- orthorhombic perovskite GaGdO3: DFT (r2SCAN) (remark: not an altermagnet) current spin polarization along the optimal direction 0.00 %, largest altermagnetic band splitting 0.00 eV, average altermagnetic (AM) splitting of opposite-spin bands 0.000 eV
- tetragonal CrNa4O5 (I4): r²SCAN+U (remark: not an altermagnet) current spin polarization along the optimal direction 0.00 %, largest altermagnetic band splitting 0.00 eV, average altermagnetic (AM) splitting of opposite-spin bands 0.000 eV
- monoclinic CoPO4 (Cc): r²SCAN+U+rVV10 (remark: not an altermagnet) current spin polarization along the optimal direction 0.00 %, largest altermagnetic band splitting 0.00 eV, average altermagnetic (AM) splitting of opposite-spin bands 0.000 eV
- Ni2V4O9 (Cc): r²SCAN+U (remark: not an altermagnet) current spin polarization along the optimal direction 0.00 %, largest altermagnetic band splitting 0.00 eV, average altermagnetic (AM) splitting of opposite-spin bands 0.000 eV
- monoclinic CoO2H2 (C2/m): r²SCAN+U+rVV10 (remark: not an altermagnet) current spin polarization along the optimal direction 0.00 %, largest altermagnetic band splitting 0.00 eV, average altermagnetic (AM) splitting of opposite-spin bands 0.000 eV
- alpha-Mo3Gd2O12: r²SCAN+U (remark: not an altermagnet) current spin polarization along the optimal direction 0.00 %, largest altermagnetic band splitting 0.00 eV, average altermagnetic (AM) splitting of opposite-spin bands 0.000 eV
- orthorhombic FeMn3 (Pmmm): DFT (r2SCAN) (remark: not an altermagnet) current spin polarization along the optimal direction 0.00 %, largest altermagnetic band splitting 0.00 eV, average altermagnetic (AM) splitting of opposite-spin bands 0.000 eV
- cubic Ni7Mn (Fm-3m): DFT (r2SCAN) (remark: not an altermagnet) current spin polarization along the optimal direction 0.00 %, largest altermagnetic band splitting 0.00 eV, average altermagnetic (AM) splitting of opposite-spin bands 0.000 eV
- FeGaAl (Pmmm): DFT (r2SCAN) (remark: not an altermagnet) current spin polarization along the optimal direction 0.00 %, largest altermagnetic band splitting 0.00 eV, average altermagnetic (AM) splitting of opposite-spin bands 0.000 eV
- BaLa2Co (P-3m1): DFT (r2SCAN) (remark: not an altermagnet) current spin polarization along the optimal direction 0.00 %, largest altermagnetic band splitting 0.00 eV, average altermagnetic (AM) splitting of opposite-spin bands 0.000 eV
- Bi2Cu5B4O14 (P-1): r²SCAN+U (remark: not an altermagnet) current spin polarization along the optimal direction 0.00 %, largest altermagnetic band splitting 0.00 eV, average altermagnetic (AM) splitting of opposite-spin bands 0.000 eV
- orthorhombic Ni5Mn3 (Cmmm): DFT (r2SCAN) (remark: not an altermagnet) current spin polarization along the optimal direction 0.00 %, largest altermagnetic band splitting 0.00 eV, average altermagnetic (AM) splitting of opposite-spin bands 0.000 eV
- orthorhombic TiGdNaO4 (Pbcm): r²SCAN+U (remark: not an altermagnet) current spin polarization along the optimal direction 0.00 %, largest altermagnetic band splitting 0.00 eV, average altermagnetic (AM) splitting of opposite-spin bands 0.000 eV
- cubic Ga2CoO4 (Fd-3m): DFT (r2SCAN) (remark: not an altermagnet) current spin polarization along the optimal direction 0.00 %, largest altermagnetic band splitting 0.00 eV, average altermagnetic (AM) splitting of opposite-spin bands 0.000 eV
- tetragonal TiMn2O4 (P4_322): r²SCAN+U (remark: not an altermagnet) current spin polarization along the optimal direction 0.00 %, largest altermagnetic band splitting 0.00 eV, average altermagnetic (AM) splitting of opposite-spin bands 0.000 eV
- orthorhombic V3SrO9 (C222_1): r²SCAN+U (remark: not an altermagnet) current spin polarization along the optimal direction 0.00 %, largest altermagnetic band splitting 0.00 eV, average altermagnetic (AM) splitting of opposite-spin bands 0.000 eV